Calculated properties

At the RPBE against the same mixture relaxed again level, TaGe2 (tantalum digermanide) (P6222) (compare: mixture) shows a RPBE energy relative to the mixture of competing phases of -1 meV per atom.
At the RPBE against the same mixture relaxed again level, intermetallic LiCu2Sn (P63/mmc) (compare: mixture) shows a RPBE energy relative to the mixture of competing phases of 2 meV per atom.